First-principles data

According to r2SCAN+rVV10, C$_{8}$H$_{14}$MgN$_{4}$O$_{8}$ (P2$_{1}$/c) has an average volume of magnesium atoms by Bader partitioning of 4.7 Å³, an average volume of carbon atoms by Bader partitioning of 7.8 Å³, an average volume of oxygen atoms by Bader partitioning of 16.9 Å³, an average volume of nitrogen atoms by Bader partitioning of 14.4 Å³ and an average volume of hydrogen atoms by Bader partitioning of 3.2 Å³.
At the r2SCAN+U+rVV10 level, CoBr$_{2}$·4H$_{2}$O (P2$_{1}$/c) shows an average volume of cobalt atoms by Bader partitioning of 9.9 Å³, an average volume of oxygen atoms by Bader partitioning of 16.7 Å³, an average volume of hydrogen atoms by Bader partitioning of 2.2 Å³ and an average volume of bromine atoms by Bader partitioning of 37.2 Å³.
At the DFT-r2SCAN level, Ce$_{4}$Pd$_{10}$In$_{21}$ (C2/m) shows an average volume of cerium atoms by Bader partitioning of 22.2 Å³, an average volume of palladium atoms by Bader partitioning of 21.5 Å³ and an average volume of indium atoms by Bader partitioning of 21.5 Å³.
At the r2SCAN+U level, Al$_{9}$CrO$_{12}$(BO$_{3}$)$_{2}$ (P1) shows an average volume of aluminum atoms by Bader partitioning of 3.4 Å³, an average volume of chromium atoms by Bader partitioning of 7.6 Å³, an average volume of boron atoms by Bader partitioning of 1.7 Å³ and an average volume of oxygen atoms by Bader partitioning of 15.6 Å³.
According to r2SCAN+rVV10, BaAlAs2 (Immm) has an average volume of barium atoms by Bader partitioning of 26.3 Å³, an average volume of aluminum atoms by Bader partitioning of 8.4 Å³ and an average volume of arsenic atoms by Bader partitioning of 35.9 Å³.
At the DFT-r2SCAN level, Pd$_{12}$In$_{3}$Bi (P4/mmm) shows an average volume of palladium atoms by Bader partitioning of 16.5 Å³, an average volume of indium atoms by Bader partitioning of 14.7 Å³ and an average volume of bismuth atoms by Bader partitioning of 18.3 Å³.
At the DFT-r2SCAN level, strontium hafnium sulfide (SrHfS$_{3}$) (C2/m) shows an average volume of strontium atoms by Bader partitioning of 18.4 Å³, an average volume of hafnium atoms by Bader partitioning of 12.5 Å³ and an average volume of sulfur atoms by Bader partitioning of 30.1 Å³.
According to DFT-r2SCAN, Zr4NiGe (I422) has an average volume of zirconium atoms by Bader partitioning of 18.6 Å³, an average volume of nickel atoms by Bader partitioning of 18.9 Å³ and an average volume of germanium atoms by Bader partitioning of 22.2 Å³.